Simulation summary

NH4LuCl4 (C2/c); r²SCAN+rVV10 shifted to the HSE06 gap; long-wavelength index of refraction 1.69; ε_inf 2.85; index of refraction n for 589 nm light 1.71; double refraction at long wavelengths 0.031; Δn at 589 nm 0.034; Abbe number Vd 44
intermetallic Pd4Au5 (Immm); r2SCAN; imaginary part of the dielectric constant due to interband transitions at 3 eV 10; imaginary part of the dielectric constant due to interband transitions at 5 eV 5.0